Formula & Symmetry & Theory & Result & experiment \\
\hline
LuSI & No. 59 & a calculation of effective masses (r2SCAN on HSE06+D3's structure, without spin-orbit coupling) & lowest hole effective mass in any crystal direction 0.70 mₑ; hole effective mass in the heaviest direction 0.98 mₑ; VB1–VB2 splitting at the VBM 0.36 eV; smallest vertical gap to the next band up among states near the conduction band edge 0.38 eV; smallest separation ΔE$_{min}$ to the next band for near-edge hole states 0.02 eV & - \\
YbAgAs & No. 189 & DFT (r2SCAN) & ρ 9.44 g cm⁻³; energy above the convex hull of competing phases 30 meV per atom; cohesive energy per atom 3.50 eV per atom; electronic DOS g(E$_{F}$) 0.05 per eV per atom & - \\
Cd$_{2}$ZnTeO$_{6}$ & No. 2 & r2SCAN+rVV10 & hole effective mass in the heaviest direction 30.07 mₑ; VB1–VB2 splitting at the VBM 0.42 eV; smallest vertical gap to the next band up among states near the conduction band edge 3.01 eV; smallest separation ΔE$_{min}$ to the next band for near-edge hole states 0.14 eV; energy of the lowest opposite-spin conduction state above the conduction band minimum 0.00 eV; depth of the highest opposite-spin valence state below the valence band maximum 0.00 eV & - \\
Rb$_{2}$Cu$_{2}$TiSe$_{4}$ & No. 72 & r2SCAN+rVV10 & ρ 4.88 g cm⁻³; energy above the convex hull of competing phases 45 meV per atom; cohesive energy per atom 3.93 eV per atom & - \\
KLuF₄ & Cmcm, no. 63 & DFT (r2SCAN) & magnetization M 0.00 μB per atom & - \\
Tl$_{2}$PtAs$_{2}$S$_{6}$ & No. 147 & rev-vdW-DF2 & magnetization M 0.00 μB per atom & - \\
CaY5Cu2Zn2 & P4/mmm & a learned potential, which relaxed it where DFT didn't & average atomic volume at the MLIP-relaxed geometry 24.54 Å³ per atom; formation energy after relaxation with a machine-learned potential only -0.206 eV per atom; E$_{hull}$ (ML potential only, no DFT relaxation) 44 meV per atom & - \\
NbRu$_{2}$Be & No. 225 & PBEsol with the coupling to phonons & Sommerfeld coefficient 9.11 mJ/(mol K²) & - \\
Li4MnZr2Br12 & Cmmm & r2SCAN+rVV10 & ρ 4.23 g cm⁻³; energy above the convex hull of competing phases 4 meV per atom; cohesive energy per atom 3.68 eV per atom & - \\
Cs$_{3}$AgAuI$_{5}$ & No. 9 & at 0 K, r2SCAN+rVV10 & maximum r$_{ij}$^S 12.42 pm/V; clamped n³r along the optimal direction 93.9 pm/V; largest clamped electro-optic figure of merit n³r/ε with ε along the field 9.70 pm/V & - \\
CaB$_{2}$O$_{4}$ & No. 5 & DFT (r2SCAN) & formation energy -2.90 eV per atom & CaB2O4 (Pbcn): formation enthalpy = -2030.9 kJ/mol (single crystal, 298 K) \\
GaPSeS$_{3}$ & No. 1 & r2SCAN+rVV10 & hole effective mass in the heaviest direction 1.46 mₑ; VB1–VB2 splitting at the VBM 0.82 eV; smallest vertical gap to the next band up among states near the conduction band edge 0.74 eV; smallest separation ΔE$_{min}$ to the next band for near-edge hole states 0.63 eV; energy of the lowest opposite-spin conduction state above the conduction band minimum 0.00 eV; depth of the highest opposite-spin valence state below the valence band maximum 0.00 eV & - \\
CaInTeI$_{2}$ & No. 164 & r2SCAN+rVV10 & hole effective mass in the heaviest direction 8.09 mₑ; VB1–VB2 splitting at the VBM 0.76 eV; smallest vertical gap to the next band up among states near the conduction band edge 0.84 eV; smallest separation ΔE$_{min}$ to the next band for near-edge hole states 0.72 eV; average in-plane m$_{e}$* 0.17 mₑ & - \\
BiKF₄ & #123 & DFT (r2SCAN) & average volume per atom 16.4 Å³ per atom & - \\
Ca$_{2}$CoGa$_{4}$Ge$_{2}$ & No. 139 & DFT (r2SCAN) & formation energy -0.45 eV per atom & - \\
Li$_{5}$O(OH)$_{3}$ & No. 40 & DFT (r2SCAN) & magnetization M 0.00 μB per atom & - \\